When tetragonal Sr4As2O(001) with a cubic KBr(100) overlayer is calculated with r2SCAN+rVV10, the work of separation is 0.670 J/m^2, the minimum interfacial distance is 3.07 Å and the potential step due to the interface dipole is -0.522 eV.
We ran r2SCAN+rVV10 on P63/mmc Sr(10-10) on Fd-3m Bi2Ru2O7(111), fit 2 and found that its work of separation is 2.94 J/m^2, its minimum interfacial distance is 2.25 Å and its junction contact potential is -2.52 eV.
We ran r2SCAN+rVV10 on Fm-3m VN(100) on Pm-3m NbO(100), fit 2 and found that its work of separation is 2.64 J/m^2, its minimum interfacial distance is 2.08 Å and its junction contact potential is 0.387 eV.
We ran r2SCAN+rVV10 on vacancy-ordered double perovskite Cs2ZrCl6(111) with a fcc Pt(111) overlayer (remark: this method failed a lab check: work of separation) and found that its work of separation is 0.462 J/m^2.
When cubic SrN2O6(110) with a tetragonal MgF2(100) overlayer is calculated with r2SCAN+rVV10, the work of separation is 0.583 J/m^2, the minimum interfacial distance is 2.06 Å and the potential step due to the interface dipole is 0.443 eV.
When monoclinic Al2O3(100) with a cubic LiCl(100) overlayer is calculated with r2SCAN+rVV10, the work of separation is 0.272 J/m^2, the minimum interfacial distance is 2.92 Å and the potential step due to the interface dipole is -0.0716 eV.
When Cr(110) on Mo2C(111) (ζ-Fe2N structure) is calculated with r2SCAN+rVV10, the work of separation is 3.57 J/m^2, the adhesion work (no more than twice the surface energy of the metal) is 3.57 J/m^2, the contact angle is 82.0 degrees and the equilibrium interfacial distance d_0 is 1.22 Å.
We ran r2SCAN+rVV10 on cubic La2Hf2O7(110) with a cubic BaF2(110) overlayer and found that its work of separation is 0.651 J/m^2, its minimum interfacial distance is 2.23 Å and its potential step due to the interface dipole is -0.969 eV.